COOH* → CO2* + H* on the Si-terminated CoSi2(111) surface by rev-vdW-DF2 (remark: this method missed its lab check) -> activation barrier from the adsorbed reactant 1.02 eV
Ga (space group Cmcm), r2SCAN structure, axes a < c < b by r²SCAN+SOC + Boltzmann transport with a constant mean free path (remark: the same calculation in r2SCAN missed its lab check; the lattice has imaginary phonons at 295 K in one or more functionals; the mean Hall coefficient's sign depends on the scattering that is assumed) -> ordinary weak-field Hall coefficient at 295 K (negative if electron-like) (field along a) 0.046 ×10⁻¹⁰ m³/C, ordinary weak-field Hall coefficient at 295 K (negative if electron-like) (field along b) 0.192 ×10⁻¹⁰ m³/C, ordinary weak-field Hall coefficient at 295 K (negative if electron-like) (field along c) -0.341 ×10⁻¹⁰ m³/C, ordinary weak-field Hall coefficient at 295 K (negative if electron-like) (averaged over directions) -0.034 ×10⁻¹⁰ m³/C